Simulation summary

Compound, Case, Method, Remark, Result
anatase (TiO2), "Mg_{Ti}, net magnetization 1 μB (q = +1), 0 μB (q = 0)", DD-r2SCAN, "the same atoms are lower as another defect; such barriers missed their lab check, and real ones can be far lower", classical electron capture barrier at charge +1 from the configuration coordinate diagram 0.35 eV
(111) face of bare gold, "ordered monolayer of the carboxylic acid C11H5F17O2 (R-COOH → RCOO* + ½ H2, R = 1H,1H,2H,2H-perfluorodecyl), surface density 2.29 molecules per nm², 1 in each cell", rev-vdW-DF2, this kind of calculation missed its lab check; such changes were mostly too negative; without the herringbone reconstruction, change in work function after coating (Δφ) 0.68 eV
clean (111) surface of iridium, "surface Ir atom (bonded to H and 9 Ir; 0.1 Å above the adsorbate-free surface's top heavy atom) beside the adsorbed product of the step OH* → O* + H* (earlier: OH is adsorbed alone), adsorbed at an areal density of 0.98/nm²", r2SCAN ΔSCF on r2SCAN+rVV10 geometries, the product may have lower forms, Ir 4f7/2 core-level binding energy relative to EF (calibrated against one experimental peak) 60.49 eV; binding energy offset of the iridium 4f7/2 photoemission peak from the substrate's own peak -0.32 eV; initial-state contribution to the Ir 4f7/2 core-level shift relative to the substrate peak -0.49 eV; Ir 4f7/2 final-state shift vs. the substrate line 0.17 eV
polar orthorhombic HfO2 (space group Pca2_1) with 6.25% of the cations replaced by Mg and 12.5% by Nb, "zero pressure, single Hf26Nb4Mg2O64 SQS realization, lowest switching path found with all atoms free to move independently, 32 f.u.", LDA, not checked against measurements, polarization reversal barrier 51.4 meV per formula unit